compound & case & functional & remark & result \\
\hline
SiO2 on Si(001) & Si dangling bond (backed by three Si, a centre of the Pb family) near the interface, 0.9 Å into the Si from interface 1, total charge +1, reaction: Si-H + H in a bond of the channel → bare Si + H2 & DFT-HSE06 & one path at one site in one model; the H2 is bound to the site; may include a change elsewhere in the stack; this method missed its lab check & initial-state energy relative to the isolated neutral dangling bond, gas-phase H2 and a hole at the Si valence-band maximum -0.69 eV; transition-state energy ETS referenced to an isolated neutral DB, H2(g) and a hole at the silicon valence band edge 0.59 eV; FS energy vs. bare neutral DB, H2(g) and a hole at the Si VB edge 0.14 eV \\
near-interface Si dangling bond with three Si back-bonds at HfSiO4/Si(001) & 0.5 Å into the Si from interface 2, the lower (001) face of Si against HfSiO4, total charge +1, reaction: Si-H + H in a bond of the channel → bare Si + H2 & HISS & one path at one site in one model; the H2 is bound to the site; the same calculation in HSE06 missed its lab check & initial-state energy relative to the isolated neutral dangling bond, gas-phase H2 and a hole at the Si valence-band maximum -0.61 eV; transition-state energy ETS referenced to an isolated neutral DB, H2(g) and a hole at the silicon valence band edge 0.27 eV; FS energy vs. bare neutral DB, H2(g) and a hole at the Si VB edge -0.35 eV \\
(001) silicon with a Si4O5N2 overlayer & Si dangling bond (backed by three Si, a centre of the Pb family) near the interface, 0.9 Å into the Si from interface 1, total charge +1, reaction: among the atoms of Si-H + H in a bond of the channel, a step that breaks Si-H and Si-H and forms Si-Si and H-H & DFT-HSE06 & one path at one site in one model; the H2 is bound to the site; this method missed its lab check & initial-state energy relative to the isolated neutral dangling bond, gas-phase H2 and a hole at the Si valence-band maximum -0.61 eV \\
dangling bond on a silicon atom with two Si and one O nearest neighbors, in the vicinity of the HfO2/Si(001) interface & 0.4 Å into the Si from interface 1, the upper (001) face of Si against HfO2, total charge +1, reaction: among the atoms of Si-H + H in a bond of the channel, a step that breaks Si-H, Si-O and Si-H and forms Si-Si, Si-H, O-H and Hf-O & DFT-r2SCAN & one path at one site in one model; not checked against measurements & initial-state energy relative to the isolated neutral dangling bond, gas-phase H2 and a hole at the Si valence-band maximum -2.20 eV; FS energy vs. bare neutral DB, H2(g) and a hole at the Si VB edge -1.32 eV \\
near-interface Si dangling bond with three Si back-bonds at Si2N2O/Si(001) & 1.0 Å into the Si from interface 2, total charge +1, reaction: Si-H + H in a bond of the channel → bare Si + H2 & DFT-r2SCAN & one path at one site in one model; the H2 is bound to the site; the reactants have a lower arrangement; the same calculation in HSE06 missed its lab check & initial-state energy relative to the isolated neutral dangling bond, gas-phase H2 and a hole at the Si valence-band maximum -0.02 eV \\
Si2=N• dangling bond near the Si3N4/Si(001) interface & 0.0 Å into the Si from interface 2, total charge +1, reaction: among the atoms of N-H + H in a bond of the channel, a step that breaks Si-H and Si-H and forms Si-Si and N-H & DFT-HSE06 & one path at one site in one model; the reactants have a lower arrangement; this method missed its lab check & initial-state energy relative to the isolated neutral dangling bond, gas-phase H2 and a hole at the Si valence-band maximum -2.12 eV \\
dangling bond on a silicon atom with two Si and one O nearest neighbors, in the vicinity of the Al2O3/Si(001) interface & 0.6 Å into the Si from interface 2, the lower (001) face of Si against Al2O3, total charge +1, reaction: Si-H + H on an anion → bare Si + H2 & DFT-HSE06 & one path at one site in one model; the reactants have a lower arrangement; this method missed its lab check & initial-state energy relative to the isolated neutral dangling bond, gas-phase H2 and a hole at the Si valence-band maximum -0.38 eV \\